Q: What does MACE-MPA-0 (machine-learned potential) give for orthorhombic TiNiSi in Pnma?
A: The formation energy from the elements is -0.85 eV atom⁻¹.

Q: What does rev-vdW-DF2 give for PtMoSe2Te2 in P-6m2?
A: The formation energy from the elements is -0.29 eV atom⁻¹.

Task: estimate the PBE result for HfNb in R-3m.
Answer: formation energy from the elements 0.22 eV atom⁻¹

Task: estimate the SevenNet-0 (machine-learned potential) result for Hf2TiC2O in I4/mmm.
Answer: formation energy from the elements -1.50 eV atom⁻¹

Q: What does LDA give for ordered PbZr0.5Ti0.5O3 in P4/mmm (remark: doubtful: it includes the strain energy of another functional's geometry)?
A: The formation energy from the elements is -2.71 eV atom⁻¹.

Task: estimate the SevenNet-l3i5 (machine-learned potential) result for Ca4Nb2O9 in P-3m1.
Answer: formation energy from the elements -2.76 eV atom⁻¹

Task: estimate the PBE result for Fe3Ni3P4Cl4 in Imm2 (remark: not the ground state).
Answer: formation energy from the elements -0.17 eV atom⁻¹

Task: estimate the r2SCAN result for K2AgVS4 in Fddd.
Answer: formation energy from the elements -1.13 eV atom⁻¹

Task: estimate the AM05 result for Mg2SiO4 in Fd-3m (remark: doubtful: it includes the strain energy of another functional's geometry).
Answer: formation energy from the elements -2.72 eV atom⁻¹
When it is measured, the formation enthalpy is -2127 kJ/mol (ringwoodite, 298 K).

Task: estimate the LDA result for rocksalt gallium monotelluride.
Answer: formation energy from the elements -0.25 eV atom⁻¹
In experiments on GaTe (C2/m), the formation enthalpy is -78 kJ/mol, or -0.40421 eV/atom (298 K, calorimetry).

Q: What does PBE give for Pt7NiGe2Si6 in Pm (remark: doubtful: it includes the strain energy of another functional's geometry)?
A: The formation energy from the elements is -0.55 eV atom⁻¹.

Q: What does MACE-MPA-0 (machine-learned potential) give for NbRuN2 in P-6?
A: The formation energy from the elements is -0.35 eV atom⁻¹.

Task: estimate the MACE-MPA-0 (machine-learned potential) result for WRu2Co3 in P3m1.
Answer: formation energy from the elements 0.17 eV atom⁻¹

Task: estimate the rev-vdW-DF2 result for TiSi2C2Sn in P3m1.
Answer: formation energy from the elements 0.09 eV atom⁻¹

Task: estimate the PBE result for ordered CdS0.75Se0.25 in P3m1.
Answer: formation energy from the elements -0.65 eV atom⁻¹

Task: estimate the PBEsol result for CoRu in P2/m.
Answer: formation energy from the elements 0.16 eV atom⁻¹